DFT results

NiSbY (F-43m, #216), valence-band holes
functional: r2SCAN + SOC
remark: The undoped crystal's own electrons and holes change the coefficient by 10 μV/K or more up to 10¹⁹ per cm³ at 600 K and up to 10²⁰ at 900 K, and the second set's often at heavier doping and lower temperature too. Those values hang on the gap, and on giving electrons and holes the same relaxation time. HSE06 gives these bands a gap of 0.39 eV
Seebeck coefficient at 600 K (doping 1e+18 per cm³): 109 μV/K
Seebeck coefficient at 600 K (doping 1e+19 per cm³): 299 μV/K
Seebeck coefficient at 600 K (doping 1e+20 per cm³): 186 μV/K
Seebeck coefficient at 600 K (doping 1e+21 per cm³): 65 μV/K

C16H14CdN6S4 (P-1, #2), valence-band holes
functional: HSE06 + SOC
remark: The holes are so heavy that they may hop rather than move in bands, which the calculation assumes
Seebeck coefficient at 600 K (doping 1e+18 per cm³): 780 μV/K
Seebeck coefficient at 600 K (doping 1e+19 per cm³): 582 μV/K
Seebeck coefficient at 600 K (doping 1e+20 per cm³): 384 μV/K
Seebeck coefficient at 600 K (doping 1e+21 per cm³): 187 μV/K

ordered InSe0.75S0.25 (P63mc, #186), negative charge carriers (e⁻)
functional: r2SCAN + SOC
Seebeck coefficient at 600 K (doping 1e+18 per cm³): -342 μV/K
Seebeck coefficient at 600 K (doping 1e+19 per cm³): -158 μV/K
Seebeck coefficient at 600 K (doping 1e+20 per cm³): -49 μV/K

AgH4MoNS4 (I-4, #82), negative charge carriers (e⁻)
functional: HSE06 + SOC
Seebeck coefficient at 600 K (doping 1e+18 per cm³): -701 μV/K
Seebeck coefficient at 600 K (doping 1e+19 per cm³): -503 μV/K
Seebeck coefficient at 600 K (doping 1e+20 per cm³): -310 μV/K
Seebeck coefficient at 600 K (doping 1e+21 per cm³): -148 μV/K

WO(P2O7) (C2/m), holes
functional: r2SCAN + SOC
remark: The holes are so heavy that they may hop rather than move in bands, which the calculation assumes
Seebeck coefficient at 600 K (doping 1e+18 per cm³): 766 μV/K
Seebeck coefficient at 600 K (doping 1e+19 per cm³): 567 μV/K
Seebeck coefficient at 600 K (doping 1e+20 per cm³): 368 μV/K
Seebeck coefficient at 600 K (doping 1e+21 per cm³): 161 μV/K

BO2SeY (Cmc21, #36), valence-band holes
functional: r2SCAN + SOC
Seebeck coefficient at 600 K (doping 1e+18 per cm³): 592 μV/K
Seebeck coefficient at 600 K (doping 1e+19 per cm³): 393 μV/K
Seebeck coefficient at 600 K (doping 1e+20 per cm³): 196 μV/K
Seebeck coefficient at 600 K (doping 1e+21 per cm³): 38 μV/K

GePtZr (Pnma, #62), valence-band holes
functional: r2SCAN + SOC
remark: The undoped crystal's own electrons and holes change the coefficient by 10 μV/K or more up to 10²⁰ per cm³ at 300 K, up to 10²¹ at 600 K and up to 10²¹ at 900 K, and the second set's often at heavier doping and lower temperature too. Those values, of which some even have their sign reversed, hang on the overlap, and on giving electrons and holes the same relaxation time. HSE06 gives these bands no gap
Seebeck coefficient at 600 K (doping 1e+18 per cm³): -21 μV/K
Seebeck coefficient at 600 K (doping 1e+19 per cm³): -19 μV/K
Seebeck coefficient at 600 K (doping 1e+20 per cm³): -1 μV/K
Seebeck coefficient at 600 K (doping 1e+21 per cm³): 76 μV/K

bixbyite diindium trioxide, negative charge carriers (e⁻)
functional: r2SCAN + SOC
Seebeck coefficient at 600 K (doping 1e+18 per cm³): -381 μV/K
Seebeck coefficient at 600 K (doping 1e+19 per cm³): -193 μV/K
Seebeck coefficient at 600 K (doping 1e+20 per cm³): -61 μV/K

forsterite (Mg2SiO4) (Pnma), electrons
functional: HSE06 + SOC
Seebeck coefficient at 600 K (doping 1e+18 per cm³): -472 μV/K
Seebeck coefficient at 600 K (doping 1e+19 per cm³): -277 μV/K
Seebeck coefficient at 600 K (doping 1e+20 per cm³): -110 μV/K

Na3AgS2 (Ibam), holes
functional: HSE06 + SOC
Seebeck coefficient at 600 K (doping 1e+18 per cm³): 728 μV/K
Seebeck coefficient at 600 K (doping 1e+19 per cm³): 530 μV/K
Seebeck coefficient at 600 K (doping 1e+20 per cm³): 333 μV/K
Seebeck coefficient at 600 K (doping 1e+21 per cm³): 151 μV/K

LSO (lutetium monosilicate), negative charge carriers (e⁻)
functional: HSE06 + SOC
Seebeck coefficient at 600 K (doping 1e+18 per cm³): -483 μV/K
Seebeck coefficient at 600 K (doping 1e+19 per cm³): -288 μV/K
Seebeck coefficient at 600 K (doping 1e+20 per cm³): -117 μV/K

divanadium pentoxide (Cc, #9), negative charge carriers (e⁻)
functional: r2SCAN + SOC
Seebeck coefficient at 600 K (doping 1e+18 per cm³): -662 μV/K
Seebeck coefficient at 600 K (doping 1e+19 per cm³): -464 μV/K
Seebeck coefficient at 600 K (doping 1e+20 per cm³): -270 μV/K
Seebeck coefficient at 600 K (doping 1e+21 per cm³): -103 μV/K

As2Cs2Sn (Ibam, #72), negative charge carriers (e⁻)
functional: HSE06 + SOC
Seebeck coefficient at 600 K (doping 1e+18 per cm³): -700 μV/K
Seebeck coefficient at 600 K (doping 1e+19 per cm³): -503 μV/K
Seebeck coefficient at 600 K (doping 1e+20 per cm³): -314 μV/K
Seebeck coefficient at 600 K (doping 1e+21 per cm³): -137 μV/K

gamma-indium(II) selenide (R3m, #160), valence-band holes
functional: HSE06 + SOC
Seebeck coefficient at 600 K (doping 1e+18 per cm³): 513 μV/K
Seebeck coefficient at 600 K (doping 1e+19 per cm³): 317 μV/K
Seebeck coefficient at 600 K (doping 1e+20 per cm³): 140 μV/K
Seebeck coefficient at 600 K (doping 1e+21 per cm³): 39 μV/K

strontium monoaluminate (C2, #5), negative charge carriers (e⁻)
functional: r2SCAN + SOC
Seebeck coefficient at 600 K (doping 1e+18 per cm³): -478 μV/K
Seebeck coefficient at 600 K (doping 1e+19 per cm³): -283 μV/K
Seebeck coefficient at 600 K (doping 1e+20 per cm³): -113 μV/K

Cu2GeHgS2Se2 (Fmm2, #42), negative charge carriers (e⁻)
functional: r2SCAN + SOC
remark: The undoped crystal's own electrons and holes change the coefficient by 10 μV/K or more up to 10¹⁸ per cm³ at 600 K and up to 10¹⁹ at 900 K, and the second set's often at heavier doping and lower temperature too. Those values hang on the gap, and on giving electrons and holes the same relaxation time. r2SCAN usually makes a gap too narrow. HSE06 gives these bands a gap of 0.81 eV
Seebeck coefficient at 600 K (doping 1e+18 per cm³): -137 μV/K
Seebeck coefficient at 600 K (doping 1e+19 per cm³): -135 μV/K
Seebeck coefficient at 600 K (doping 1e+20 per cm³): -94 μV/K